Calculated properties

According to r2SCAN on HSE06 geometries, Ge on Si's site next to interstitial Cu in alpha-quartz SiO2 (P3221) (charge +2, spin 1/2, about C1 symmetry, nucleus: O with 1 Si at 1.68 Å, 1 Ge at 1.81 Å and 1 Cu at 1.88 Å, 1.88 Å from the atom with the most spin) (remark: in a test radical the isotropic part was over 25% off the all-electron value) has a Fermi contact hyperfine coupling a_iso of ¹⁷O of -33.3 MHz and an axial component of the ¹⁷O hyperfine tensor, (A∥ − A_iso)/2 of -13.8 MHz. According to r2SCAN, an excess W atom dissolved in porous OSG (SiCOH) at two methyl groups per three Si (charge state q = +2, lowest-energy site per supercell, averaged over supercells) (remark: the glass is a bond-switching model) has a Bader charge of W of 1.99 e and a total spin moment of the cell of 1.3 μ_B.